Simulation summary

glassy Si4O5N2, one CO2 molecule, bottleneck in one glass cell, saddle-point geometry, ring composition 6 Si + 1 N + 5 O, center-to-nearest-atom distance 1.97 Å in the unperturbed host, shortest contact r(C···O) = 2.43 Å by r²SCAN+rVV10 (remark: a learned potential made the glass; for the intact gas, which may also react with the glass) -> Bader charge of the molecule -0.06 e, longest bond length in the molecule 1.170 Å, largest displacement of an atom of the glass 0.50 Å, strain energy of the glass 0.65 eV
bare Mo(110), reaction Hf(MeCp)2Me(OMe) → Hf(MeCp)2Me* + OMe* (Hf(MeCp)2Me(OMe) = methoxo(methyl)bis(methylcyclopentadienyl)hafnium), 1.12 nm² cell by r²SCAN+rVV10 (remark: crowded by its periodic images) -> Hf-O distance at the transition state (a bond that the reaction breaks) 3.09 Å, lower bound on the transition state's imaginary frequency 138 cm-1, zero-point correction to the transition-state energy (relative to the separated reactants) -0.22 eV
2H-AlN, antimony on the aluminum site, q = +2, defect density 1×10²⁰ cm⁻³, without phonon-carrier scattering by PBEsol (partly with r²SCAN force constants) + T-matrix and Boltzmann transport (remark: the same calculation in r2SCAN missed its lab check on dopants that give free carriers; the defect's scattering is probably a little low) -> mean phonon-defect scattering rate (2 THz) 3.0 ns⁻¹, mean phonon-defect scattering rate (3 THz) 35 ns⁻¹, mean phonon-defect scattering rate (4 THz) 320 ns⁻¹, mean phonon-defect scattering rate (6 THz) 100 ns⁻¹, mean phonon-defect scattering rate (8 THz) 99 ns⁻¹, mean phonon-defect scattering rate (12 THz) 87 ns⁻¹
non-crystalline In2O3, O atom (bonded to 3 In; 3.34 Å from the defect) at an O vacancy (charge +2; the missing O was bonded to 3 In; nearest metals In at 2.2 Å, In at 2.6 Å, In at 2.7 Å, In at 3.4 Å and In at 3.7 Å) by LAK on r²SCAN geometries (remark: such values missed their lab check; a learned potential made the glass; includes a lasting rearrangement of the glass) -> quadrupole coupling C_Q of ¹⁷O 4.12 MHz
(0001)-oriented β-Si3N4 with surface concentrations of 6.0 × 10¹⁴ NH2/cm² and 6.0 × 10¹⁴ NH/cm², surface N atom (bonded to H and Si, and to Ti of the adsorbate; donating an H bond to N; 0.1 Å above the adsorbate-free surface's top heavy atom) beside the adsorbed product of the step N-H* + Ti(OiPr)4 → N-Ti(OiPr)3* + iPrOH, coverage = 0.67/nm2 by HSE06 ΔSCF on r²SCAN+rVV10 geometries (remark: its lab check passed, but had no case like this; the product may have lower forms) -> core-level N 1s binding energy (from the vacuum level of the adsorbate-free surface, calibrated to one measured line) 400.86 eV, core-level N 1s binding-energy shift (relative to the substrate's own line) 0.43 eV
Si(OCH3)4 + Si2H6 → SiH(OCH3)3 + CH3OSiH2SiH3 (gas-phase ligand exchange) by PBE0-D3(BJ)//ωB97X-D3(BJ) (remark: not checked against measurements) -> activation enthalpy at 298 K (from separated reactants, singlet path) 99.7 kJ/mol
sp²-bonded a-BN, reaction B-N + H2 → B-H + H-N of one molecule with one B-N bond, TS, one site selected for low E_TS: d(B–N) = 1.48 Å, CN(attacked B) = 3 N, CN(leaving N) = 3 B, angles to the bond 102° and 143° by r²SCAN+rVV10 (remark: the glass is a bond-switching model; the highest of 3 saddles; the H passes by way of another atom) -> imaginary wavenumber with the rest of the glass held still 357 cm-1, distance from the attacked B to the leaving N 1.54 Å, distance from the attacked B to the molecule's attacking H 1.76 Å, distance from the molecule's attacking H to the transferred H 0.84 Å, distance from the leaving N to the transferred H 2.41 Å
gas-phase dissociative electron attachment e⁻ + MeCN → CH2CN + H⁻, parent molecule: acetonitrile by B2GP-PLYP-D3(BJ)//ωB97X-D3(BJ) (remark: not checked against measurements) -> thermochemical threshold energy at 0 K 3.53 eV
amorphous InGaZnO4 of low density (5.53 g/cm³), O atom (bonded to 2 In, 1 Ga and 1 Zn at 1.92 to 2.29 Å), defect-free, quenched sample 2 by HSE06 on r²SCAN geometries (remark: such values missed their lab check; a learned potential made the glass) -> quadrupole coupling C_Q of ¹⁷O -2.10 MHz
F⁺ fragment ion production via e⁻ + MoF5(NCO) → MoF4(NCO) + F⁺ + 2e⁻ in the gas phase by B2GP-PLYP-D3(BJ)//ωB97X-D3(BJ) (remark: not checked against measurements) -> thermochemical threshold energy at 0 K 21.06 eV
cleavage of iodine from surface-bound SiH3I, with SiH3 and I both staying adsorbed, on TaSi2(10-12) terminated by silicon by harmonic transition-state theory on rev-vdW-DF2 (remark: this method missed its lab check on barriers; the surface itself rearranges; it probably has a faster way to split; the saddle is mainly another motion than the bond's breaking) -> log10 of the backward rate constant in s⁻¹ (300 °C, per site at unit coverages) -0.4
the reaction cyclo[CCCHCHCH]* → CHCHCCCH* on Co/Si-terminated CoSi(100) by harmonic transition-state theory on optB88-vdW//rev-vdW-DF2 (remark: the same calculation in rev-vdW-DF2 missed its lab check on barriers; the saddle has no imaginary mode on a rigid slab) -> log10 of the forward rate constant in s⁻¹ (200 °C) 0.0, log10 of the forward rate constant in s⁻¹ (300 °C) 2.4, log10 of the forward rate constant in s⁻¹ (400 °C) 4.0, log10 of the backward rate constant in s⁻¹ (300 °C) 2.7
bare ruthenium(0001), reaction SiH3(NiPr2) → SiH2(NiPr2)* + H* (SiH3(NiPr2) = (diisopropylamino)silane) at a full inhibitor layer of aniline (bound by aniline → C6H6N* + ½ H2; 1.9 per nm²), A = 1.57 nm², P = 10 Pa by transition-state theory on rev-vdW-DF2//r²SCAN+rVV10 (remark: not checked against measurements; assumes that the H is carried off; with estimated vibrations) -> log10 of the net rate per site in s⁻¹, ignoring competing reactions (150 °C) 4.3, log10 of the net rate per site in s⁻¹, ignoring competing reactions (250 °C) 4.3, log10 of the net rate per site in s⁻¹, ignoring competing reactions (350 °C) 4.3
the gas-phase reaction SiH3OH → SiH2O + H2 by r²SCAN-D4//PBE0-D3(BJ) (remark: not checked against measurements) -> reaction enthalpy at 298 K 185.3 kJ/mol
single Rh atom on suspended graphene with a hexavacancy (one C6 ring missing) whose 6 rim atoms are each saturated with one F, at its final position after adsorption by r²SCAN+rVV10 -> Bader charge of Rh 0.36 e, Hirshfeld moment of Rh 0.88 μB, net spin moment 1 μB, shortest Rh-C distance 1.99 Å
Ni diffusion within the Σ5 symmetric tilt grain boundary with (210) boundary plane and [001] tilt axis in fcc Ag by RPBE (remark: the same calculation in r2SCAN missed its lab check) -> energy of the substitutional Ni above the most stable state of Ni there 0.00 eV, energy of the pair of substitutional Ni and a vacancy on Ag sites above the most stable state of Ni there 0.04 eV
unimolecular decomposition of C2H2(g) to C2H(g) and H(g), parent molecule: acetylene by PBE0-D3(BJ)//ωB97X-D3(BJ) (remark: not checked against measurements) -> bond dissociation energy at 0 K 5.63 eV
an isolated pair of neutral Ru and W atoms, lowest electronic state found, head-on collision, by centre-of-mass energy by scalar-relativistic r²SCAN (remark: not checked against measurements; lacks spin-orbit coupling, which matters here) -> distance of closest approach (at 1 eV) 1.666 Å, distance of closest approach (at 3 eV) 1.620 Å, distance of closest approach (at 10 eV) 1.514 Å, distance of closest approach (at 30 eV) 1.362 Å, distance of closest approach (at 100 eV) 1.151 Å
adsorbed Sc atom on Sc/Si-terminated ScSi(001) (CrB structure), ideal bulk termination by r2SCAN meta-GGA (remark: not checked against measurements; may include the magnetism of the slab's underside; uses lower magnetic states in which it wasn't relaxed) -> Vineyard attempt frequency (across [100]) 23 THz, magnitude of the saddle's imaginary frequency (across [100]) 1.7 THz
cleavage of chlorine from surface-bound SiCl3F, with SiCl2F and Cl both staying adsorbed, on Mo3Si(110) terminated by silicon by RPBE//rev-vdW-DF2 (remark: not checked against measurements) -> reaction energy (each species adsorbed separately) -0.73 eV
amorphous In-Ga-Zn oxide (In:Ga:Zn = 3:1:2), O atom (bonded to 1 In, 1 Ga and 2 Zn; 2.79 Å from the defect) at interstitial H (charge +1; as a hydroxyl; nearest metals Zn at 2.3 Å, Zn at 2.3 Å, In at 2.6 Å, In at 2.9 Å and In at 3.0 Å) by HSE06 on r²SCAN geometries (remark: such values missed their lab check; a learned potential made the glass) -> quadrupole coupling C_Q of ¹⁷O -2.84 MHz
gas-phase reaction GaEt3 + H2O → GaEt2(OH) + C2H6 by CCSD(T)//PBE0-D3(BJ) (remark: not checked against measurements; the barrier from the reactants' complex may be much higher) -> activation enthalpy at 298 K (one step, from separated reactants) 45.3 kJ/mol
electron-attachment-induced cleavage of vapor-phase AlHBr2 into neutral AlHBr and the atomic bromine anion by r²SCAN-D4//ωB97X-D3(BJ) (remark: not checked against measurements) -> thermochemical threshold energy at 0 K 0.93 eV
Ru2Al3 [I4/mmm], interstitial oxygen atom, ground-state site, O source gas: O2 by PBEsol on rescaled r²SCAN geometries (remark: not checked against measurements) -> solution energy (without zero-point energy) -1.24 eV, solution energy (with zero-point energy from r2SCAN) -1.19 eV
S substituting for Al at the Σ3 (111)[1-10] symmetric tilt grain boundary in RuAl with the CsCl structure, solute on the most highly compressed Al site, 0.62 nm² of boundary per solute atom by r2SCAN meta-GGA (remark: not checked against measurements) -> segregation energy from a substitutional site in bulk RuAl (negative if bound) -0.52 eV
the reaction CHOH* → COH* + H* on Si-terminated C54-TiSi2(111) by rev-vdW-DF2 -> C-H distance in the transition state (breaking bond) 1.70 Å, magnitude of the transition state's imaginary frequency (rigid slab) 828 cm-1, net Bader charge on the adsorbate in the transition state -1.17 e, zero-point correction to the forward barrier -0.15 eV
cubic BAs [F-43m], boron vacancy, most stable geometry for each charge state by DD-r²SCAN (remark: the spin is unsure; not checked against measurements) -> isotropic principal value of the elastic dipole (positive if it expands the crystal) (charge 0) -0.2 eV
a-In–Ga–Zn–O with cation ratio In:Ga:Zn = 1:3:2, In atom (bonded to 6 O; 2.74 Å from the defect) at interstitial H (charge +1; as a hydroxyl; nearest metals Zn at 2.4 Å, Ga at 2.4 Å, In at 2.7 Å, Zn at 3.1 Å and In at 3.1 Å) by r2SCAN meta-GGA (remark: not checked against measurements; a learned potential made the glass; without the cell's charged background, about 0.2 eV higher per unit of positive charge; with the core hole its sign may differ) -> initial-state In 1s binding-energy shift (relative to its element's mean in the defect-free film) 0.27 eV, initial-state In 1s binding-energy shift (relative to the same atom without the defect) 0.09 eV
gaseous TeOBr, name: bromooxotellurium by binary-encounter-Bethe (BEB) theory on Hartree-Fock orbitals with an ωB97M-V threshold (remark: not checked against measurements) -> peak total electron-impact ionization cross section 9.40 Å², electron energy at the peak of the ionization cross section 66 eV
amorphous In-Ga-Zn oxide (In:Ga:Zn = 1:1:2), O atom (neighbours Zn at 1.84 Å (which has 3 O), Zn at 1.97 Å (4 O), Zn at 1.98 Å (5 O); 3.31 Å from the defect) at an O vacancy (charge +1; the missing O was bonded to 2 In and 2 Zn; nearest metals Zn at 2.0 Å, In at 2.1 Å, In at 2.3 Å, Zn at 2.4 Å and In at 3.2 Å) by LAK on r²SCAN geometries (remark: not checked against measurements; a learned potential made the glass; this form is never the stable one in HSE06) -> isotropic ¹⁷O hyperfine coupling -29.8 MHz, principal ¹⁷O hyperfine value (smallest in size) -19.8 MHz, principal ¹⁷O hyperfine value (middle in size) -20.2 MHz, principal ¹⁷O hyperfine value (largest in size) -49.5 MHz
the gas-phase ion-pair formation e⁻ + NbFCl3 → NbCl3⁺ + F⁻ + e⁻ by r²SCAN-D4//ωB97X-D3(BJ) (remark: not checked against measurements) -> thermochemical threshold energy at 0 K 10.27 eV
Sc substituting for Al paired with O substituting for N at the 180° domain wall on (10-10) in wurtzite AlN, zigzag inversion domain boundary (IDB*), charge state q = +1, defect at fractional coordinates (0.333, 0.667, 0) and (-0.333, 0.333, 0) of the non-polar parent cell, one defect per 185 Å² of wall, planar wall motion by r²SCAN on r²SCAN+rVV10 geometries (remark: not checked against measurements) -> barrier for the same area of wall without the defect 6.017 eV